Simulation summary

According to r2SCAN, YPdCuSn₂ (I4̄m2) has a ħω_p (intraband, unscreened) of 5.38 eV, a minimum Drude plasma frequency over polarization directions of 4.79 eV, an energy of the lowest plasmon mode of 13.00 eV, a localised surface plasmon Q factor (−ε1/ε2) for 633 nm light of 0.16, an αs (opaque sample) of 44 % and a daylight transmittance of a 10 nm film of 35 %.
At the r2SCAN+U level, Pu7SeBr12 (R-3) shows a Se magnetic moment of -0.08 μB.
According to r2SCAN, Pt₂SnSi (Pmmn) has a Si 3p electron count per atom (filled states) of 2.7 and a silicon 3p band centre (filled states only, Fermi level at zero) of -4.66 eV.
At the r2SCAN level, PrGa₂Al₂ (I4/mmm) shows an E_form of -0.5 eV atom⁻¹.
According to r2SCAN, Sc₆GeP₂Te₃ (C2/m) has a single-crystal elastic constant C11 of 171 GPa, a single-crystal elastic constant C12 of 31.1 GPa, a single-crystal elastic constant C13 of 37.8 GPa, a single-crystal elastic constant C22 of 149 GPa, a single-crystal elastic constant C23 of 59.8 GPa and a single-crystal elastic constant C33 of 142 GPa.
At the r2SCAN level, cubic double perovskite Ba₂YbTaO₆ shows a dE_g/dP of 7.2 meV/GPa, a calculated change in band gap per unit volumetric strain of -1.12 eV, a calculated aV (lowest direct gap) of -1.13 eV, a slope of ln(magnetic moment) vs. ln(volume) of 0.01 and a bulk modulus (K) of 154 GPa.
According to r2SCAN, ScTa₂Al₄ (I4/mmm) has a Sc 3d contribution to N(EF) in states per eV per Sc atom of 0.57, a Ta 5d contribution to N(EF) in states per eV per Ta atom of 0.61 and an Al 3p contribution to N(EF) in states per eV per Al atom of 0.13.
According to r2SCAN, Ir₄Zn₃Ga (I4/mmm) has a volume of 14 Å³/atom.
According to r2SCAN+SOC, La₂TeF₄ (R3̄m) has a hole-band spin splitting of 0.00 meV, a k-linear spin-splitting coefficient of the valence band of 0.00 eV Å, a spin splitting of the conduction band of 0.00 meV and a conduction band spin splitting parameter αc of 0.00 eV Å.
According to HSE06, CoRh2Se4 (C2/m) has a calculated bandgap of 0.5 eV.
According to r2SCAN shifted to the HSE06 gap, TlEuMo₂O₈ (Pbcn) has a calculated absorption onset energy minus bandgap of 0.16 eV, a direct optical absorption onset E_onset at 10 μm⁻¹ of 6.04 eV, a direct optical absorption coefficient α at λ = 589 nm of 0.00 per μm and a theoretical maximum power conversion efficiency of a 0.5 μm thick solar cell from direct absorption of 7.9 %.
According to r2SCAN, Mg₃HfZr (P6₃mc) has an imaginary part of the interband dielectric function at 0.5 eV of 126, an imaginary part of the interband dielectric function at 0.75 eV of 84, an imaginary part of the interband dielectric function at 1 eV of 55, an imaginary part of the interband dielectric function at 1.25 eV of 36, an imaginary part of the interband dielectric function at 1.5 eV of 27 and an imaginary part of the interband dielectric function at 2 eV of 20.
At the HSE06 level, C₁₁H₁₃NO₃ (P1̄) shows a calculated minimum direct energy gap of 3.97 eV and a calculated energy gap including spin-orbit interaction of 3.97 eV.
At the r2SCAN level, PaRu₃H (Pm3̄m) shows an intraband plasma frequency of 6.91 eV, a root-mean-square Fermi velocity of 6.09 ×10⁵ m/s and a ρ0 × λ of 6.68 ×10⁻¹⁶ Ω m².
At the r2SCAN level, RhPdPt2 (R-3m) shows a calculated bandgap of 0.0 eV.
According to r2SCAN, Ni₅AlSi (P4/mmm) has an average Bader charge of Ni of -0.53 e, an average Bader charge of Al of 2.01 e and an average Bader charge of Si of 0.64 e.